Calculated properties

- ferroelectric orthorhombic HfO<sub>2</sub>, Sr replacing Hf (Sr<sub>Hf</sub>), total magnetization (μB): 2 for q = +2, 1 for q = +1, metastable minimum for q = +1: DFT-HSE06 (remark: the same atoms are lower as another defect; from an extrapolated curve; such values missed their lab check) relaxation energy (charge +2, from the geometry of charge +1) 1.16 eV, Huang Rhys factor (charge +2, from the geometry of charge +1) 34
- hexagonal La2O3 in P-3m1, interstitial O next to interstitial O, charge -1, spin 1/2, about C1 symmetry, nucleus: La with 8 O at 2.34 to 2.87 Å, 2.71 Å from the atom with the most spin: PBEsol on HSE06 geometries (remark: this charge is never the stable one; the isotropic part lacks core polarization) isotropic ¹³⁹La hyperfine coupling a -17.8 MHz, axial ¹³⁹La hyperfine coupling b (A∥ = a + 2b) 1.91 MHz